rev-vdW-DF2 predicts that Na4Br3Cl (Pm-3m) has an E_mix (ref. NaCl and NaBr, both Fm3̄m) of 8.902 meV/atom. PET-OMat-S (machine-learned potential) gives tetragonal Na₂BrCl (P4/mmm) an E_mix (ref. NaCl and NaBr, both Fm3̄m) of 11.08 meV/atom.